First-principles data

r2SCAN ΔSCF predicts that Ge_Si-V_O in alpha-quartz O2Si in P3221, #154 (charge +2, atom: Ge with 3 O at 1.67 to 1.69 Å, part of the defect) (remark: such values missed their lab check; an unsure alignment) has a Ge 2p core-level binding energy shift relative to substitutional Ge on the Si site in charge state 0 of 2.93 eV and an initial-state term of ΔE_B(Ge 2p) (reference: Ge on the Si site, defect charge 0) of 3.10 eV.
ωB97X-D3(BJ) gives gaseous BMeCl⁻ (singlet, anion of: chloro(methyl)boron) a distance between B and C of 1.606 Å, a distance between B and Cl of 1.921 Å and an angle C-B-Cl of 103 °.
r2SCAN+rVV10 predicts that Li adatom on a free-standing 1T-TiS2 monolayer with a nearest-neighbour S divacancy across the layer, one vacancy in the top and one in the bottom face (where it lands) (remark: the spin state depends on the k-mesh) has a Hirshfeld-partitioned spin magnetization on Li of 0.00 Bohr magnetons and a total magnetic moment of 4.99 Bohr magnetons.
r2SCAN+rVV10 predicts that wurtzite GaN with 41.7% In on the cation sublattice (stress-free, one quasi-random Ga28In20N48 cell) (remark: not checked against measurements) has an electromechanical coupling factor kt² of 3.0 %.
LAK ΔSCF on r2SCAN geometries predicts that an O atom (neighbours Ga at 1.83 Å (which has 4 O), In at 2.07 Å (5 O), In at 2.17 Å (6 O)) in amorphous 3:2:1 indium-gallium-zinc oxide (defect-free, quenched sample 1) (remark: not checked against measurements; a learned potential made the glass) has an O 1s core-level binding energy shift relative to the O average in the defect-free film of 0.26 eV.
optB88-vdW//rev-vdW-DF2 predicts that the conversion of surface-bound Me-amd and N2H4 into surface-bound HMe-amd and NH2NH on nickel (111) (HMe-amd: N,N'-dimethylacetamidine, Me-amd: N,N'-dimethylacetamidinate) (remark: the same calculation in rev-vdW-DF2 missed its lab check) has an activation barrier from reactants adsorbed at infinite separation of 0.64 eV.
r2SCAN with HSE06 band edges predicts that Y on Ga's site in ZnInGaO4 in R3m has an only stable charge state of 0.00 e.
detailed balance with unit sticking on rev-vdW-DF2 predicts that CH3CH2CH2CH3 on Rh(211) (remark: this method missed its lab check on binding energies) has a log10 k_des (s⁻¹) at 200 °C of 8.5, a log10 k_des (s⁻¹) at 300 °C of 9.7 and a log10 k_des (s⁻¹) at 400 °C of 10.5.
r2SCAN+rVV10 predicts that wurtzite AlN with Sc on 27.1% of the cation sites (stress-free, one quasi-random Al35Sc13N48 cell) has a static dielectric tensor component ε_11 = ε_22 at constant strain (3 ∥ c) of 9.13 and a static k value along c at fixed strain of 12.06.
harmonic transition-state theory on RPBE//rev-vdW-DF2 predicts that the step MoO2Cl2* + Si* → MoO2Cl* + SiCl* on Mo3Si(110) with Si termination (remark: the barrier may be too low, as DFT didn't follow the whole path) has a log₁₀(k_1/s⁻¹), forward step, per site with θ = 1 for each adsorbed reactant, T = 200 °C of 5.3, a log₁₀(k_1/s⁻¹), forward step, per site with θ = 1 for each adsorbed reactant, T = 300 °C of 6.6, a log₁₀(k_1/s⁻¹), forward step, per site with θ = 1 for each adsorbed reactant, T = 400 °C of 7.5 and a log₁₀(k_−1/s⁻¹), reverse step, per site with θ = 1 for each reacting adsorbate, T = 300 °C of -0.3.
r2SCAN+rVV10 predicts that polar orthorhombic (Pca21) ZrO2 with Sc on 3.12% of the cation sites and V on 3.12% of the cation sites (stress-free, one quasi-random Zr30ScVO64 cell) has a volume per cation of 33.86 Å³ and a mean polar displacement of the anions from their fluorite sites of 0.265 Å.
r2SCAN+rVV10 on rev-vdW-DF2 geometries gives an ordered monolayer of the thiol C10H5F17S (R-SH → RS* + ½ H2, R = 1H,1H,2H,2H-perfluorodecyl) on adsorbate-free Mo(110) surface (3.58 molecules per nm², 1 per cell) (remark: this kind of calculation missed its lab check; such changes were mostly too negative) a work-function modification Δϕ due to the coating of -0.11 eV.
LAK on r2SCAN geometries gives a Zn atom (neighbours O at 1.92, 1.93, 2.01 and 2.07 Å; nearest metal Ga at 3.07 Å; 2.28 Å from the defect) at interstitial H (charge +1; as a hydroxyl; nearest metals Zn at 2.3 Å, Ga at 2.4 Å, Zn at 2.7 Å, In at 2.8 Å and Ga at 2.9 Å) in amorphous 3:1:2 indium-gallium-zinc oxide (remark: such values missed their lab check; a learned potential made the glass) a C_Q (e²qQ/h) of ⁶⁷Zn of -26.5 MHz and a η_Q of 0.56.
r2SCAN with a full core hole predicts that an O atom (neighbours Ga at 1.88 Å (which has 5 O), In at 2.14 Å (6 O), In at 2.35 Å (6 O), In at 2.50 Å (6 O)) in amorphous In-Ga mixed oxide with a molar In-to-Ga ratio of 1:1 (defect-free, quenched sample 2, rearranged to a lower form, 1 eV broadening, energy scale calibrated to ZnO's measured peak) (remark: such values missed their lab check; a learned potential made the glass) has an O K-edge onset energy (σ = 0.25 Mb) of 531.69 eV, an E_centroid (O K-edge XAS, 528–548 eV) of 538.55 eV, an O K-edge XAS peak position (1st of 2 peaks) of 533.8 eV and an O K-edge absorption peak energy (2nd of 2 peaks) of 539.1 eV.
r2SCAN with HSE06 band edges predicts that W_Si in diamond cubic Si (with the pure elements as reservoirs) (remark: not checked against measurements) has a defect formation energy at mid-gap of 3.60 eV and a stable charge state q at midgap E_F of 0.00 e.
HSE06//r2SCAN+rVV10 predicts that the removal of one surface atom as AlF3(g) on initially bare α-Al2O3(0001), after replacing 10.2 O per nm² by 2 F each (1.37 nm² cell) (remark: not checked against measurements; a rebuilt layer, which a real surface needn't reach; an upper bound) has an energy of removal at the most favourable site found, using surface ligands where any are needed of 2.11 eV.
r2SCAN+rVV10 predicts that one Co atom on a free-standing octahedral (1T) PtSe2 monolayer missing one Se atom from its upper face (where it lands from below) has a net atomic charge of Co from Bader analysis of 0.74 e, a Hirshfeld-partitioned spin magnetization on Co of 2.13 Bohr magnetons, a total magnetic moment of 3 Bohr magnetons, a shortest Co-Se distance of 2.29 Å and a shortest Co-Pt distance of 2.48 Å.
r2SCAN+rVV10//rev-vdW-DF2 predicts that H atom transfer from adsorbed CH3C(CH2)NCH to the Si-terminated CoSi2(111) surface, leaving CH3C(CH)NCH* (remark: not checked against measurements) has an energy of reaction with all species adsorbed separately of -0.27 eV.
ωB97M-V without VV10//ωB97X-D3(BJ) predicts that gaseous TiBr3 (name: titanium tribromide) (remark: not checked against measurements) has an orientationally averaged static electronic polarizability of 15.0 Å³.
PBEsol predicts that BAs in F-43m (in shear on (111) along [11-2], other stresses relaxed) (remark: the same calculation in r2SCAN missed its lab check; another distortion may set in much earlier) has an ideal shear strength (ISS) taken as the first peak in true stress of 18.5 GPa.
HSE06 gives C on N's site in BN in F-43m (in its lowest form at each charge) (remark: not checked against measurements) a one third of the trace of the isotropic elastic dipole tensor, Tr(P)/3, in the -1 charge state with the Fermi energy at the valence-band edge (positive if the defect expands the lattice) of 5.4 eV.
r2SCAN-D4//ωB97X-D3(BJ) gives gaseous ZrCp2Cl2 (name: dichlorobis(cyclopentadienyl)zirconium) (remark: not checked against measurements) a first vertical ionization energy of 8.24 eV, an AIE of 8.03 eV, an EA (vertical) of 0.47 eV, an adiabatic electron affinity of 0.95 eV and a vertical photodetachment energy of the anion of 1.15 eV.
r2SCAN predicts that Ru on Ta's site in ferroelectric LiTaO3 in R3c has a Bader charge of the Ru atom in charge state -3 of 1.36 e.
r2SCAN-D4/SMD//B3LYP-D4 predicts that the cleavage of the Si–C bond in Si(CH2SiH3)2(OH)-CH2SiH3 (model cluster for SiC or SiCO) by aqueous HF2⁻ (3 further explicit waters, etchant at 1 mol/L, associative path) (remark: this method missed its lab check) has a Δ‡G at 25 °C (greatest increase from the reactants or any preceding local minimum) of 147.8 kJ mol⁻¹ and a log10 of the Eyring rate constant per bond (s⁻¹) at 25 °C and 1 M etchant of -13.1.